DFT results

With r2SCAN+rVV10, we obtain for orthorhombic NbPSe (001) in Immm a surface energy of 0.76 J/m².
With DFT-r2SCAN, we obtain for the (0001) surface of ZrNiGa in P-62m (no spin) a surface energy of 2.14 J/m².
With DFT-r2SCAN, we obtain for rhombohedral Ba2Y2Cu13 (0001) in R-3m a surface energy of 0.16 J/m².
Calculations on rhombohedral ScThN2 (10-14) in R-3m with DFT-r2SCAN yield a surface energy of 1.01 J/m².
With DFT-r2SCAN, we obtain for the (100) surface of BeRh2O4 in Fd-3m (remark: may be polar) a surface energy of 1.92 J/m².
Calculations on orthorhombic Ba2La7In3N3 (010) in Cmmm (alternative termination) with DFT-PBE yield a surface energy of 0.63 J/m².
With DFT-r2SCAN, we obtain for the (02-21) surface of Bi2MgTiO6 in R3 (remark: perhaps lowered by a distortion) a surface energy of 0.92 J/m².
Calculations on the (211) surface of Sr2ZnSi2O7 in P-421m with DFT-r2SCAN yield a surface energy of 1.22 J/m².
With DFT-r2SCAN, we obtain for tetragonal Th2SbN2 (001) in I4/mmm a surface energy of 0.98 J/m².
With r2SCAN+rVV10, we obtain for the (001) surface of RbTlF2 in P4/nmm a surface energy of 0.22 J/m².
Calculations on trigonal MgSnI4 (0001) in P-3m1 with r2SCAN+rVV10 yield a surface energy of 0.09 J/m².
With r2SCAN+rVV10, we obtain for the (10-1) surface of Zr11Te8 in P2/m a surface energy of 0.46 J/m².